DFT results

AlGaInO₆Sc (space group Cm) was studied in MACE-MPA-0 (machine-learned potential), where its volume per atom equals 12.2 Å³/atom.
Within optB86b-vdW, Ge₂Pt(010) surface (space group Pnnm) (thickness t = 12.4 Å) (remark: doubtful: it includes the strain energy of another functional's geometry) is found to have a surface formation energy of 1.40 J/m^2.
Within r²SCAN, NiRu(101̄0) surface (space group R3̄m) (thickness t = 3.8 Å) is found to have a density of electronic states g(E) within roughly 0.2 eV on either side of the Fermi level of 1.968 states/eV per atom.
Within LDA, Si₄TiV(010) surface (space group Amm2) (thickness t = 5.1 Å) is found to have a surface formation energy of 2.27 J/m^2.
The (100) surface of Ga3PAs2 (space group Imm2) (8.0 Å film) was studied in r2SCAN+D3(BJ)-ATM, where its E_vac − E_CBM equals 3.94 eV.
Within PBEsol+U, ilmenite-type NiO₃Ti(0001) surface (thickness t = 18.4 Å) is found to have an ionization potential (IP) of 7.76 eV.
Within GGA-PBE, the (100) surface of LaGeSn (space group I-4m2) (4.3 Å film) is found to have a surface formation energy of 0.62 J/m^2.
BaPtSi₃ (space group I4mm) was studied in r²SCAN (remark: doubtful: it includes the strain energy of another functional's geometry), where its formation energy per atom equals -0.64 eV per atom.
PdSi₂Ti (space group Pmn2₁) was studied in MACE-MPA-0 (machine-learned potential) (remark: without LO-TO splitting), where its top zone-centre optical mode equals 305 cm⁻¹.
O₄OsPt(010) surface (space group Cmmm) (thickness t = 12.9 Å) was studied in GGA-PBE, where its mean nearest-neighbor separation equals 1.981 Å, its slab thickness between the outermost nuclei equals 12.23 Å and its shortest nearest-neighbor distance equals 1.939 Å.
Within WC, the (110) surface of CoCuAl (space group I4mm) (10.0 Å film) is found to have a density of electronic states g(E) within roughly 0.2 eV on either side of the Fermi level of 0.787 states/eV per atom.
Within GGA-PBE, a (110) slab of InP (thickness ~8 Å, N replacing the outermost P atoms) is found to have an E_vac − E_CBM of 4.61 eV.
Al₂Ge₂O₇(001) surface (space group C2/c) (thickness t = 4.6 Å) was studied in GGA-PBE, where its ionization potential (IP) equals 6.60 eV.
Within GGA-PBEsol, InSb(110) surface (thickness t = 11.5 Å) is found to have a mean nearest-neighbor separation of 2.803 Å, a slab thickness between the outermost nuclei of 9.758 Å and a shortest nearest-neighbor distance of 2.785 Å.
In substituting for Ge in GeSiO4 (space group Cmmm) (under +1.6% of biaxial strain in the (001) plane ({001} on the underlying tetragonal axes), 1 in 4) was studied in GGA-PBE, where its theoretical widest band gap in the vicinity of the Fermi level equals 2.502 eV and its theoretical electronic gap between occupied and empty levels equals 0.000 eV.
Within LDA, a 2D sheet of Cl₆CrTi (space group R3) (2 layers thick) is found to have a theoretical band gap of 0.00 eV.